First-principles data

crystal & symmetry & method & calculated lowest direct bandgap [eV] & calculated energy gap including spin-orbit interaction [eV] & calculated direct band gap with SOC [eV] \\
\hline
La2ZrN2Te2 & I4/mmm & HSE06 hybrid DFT & 1.07 & 0.84 & 0.84 \\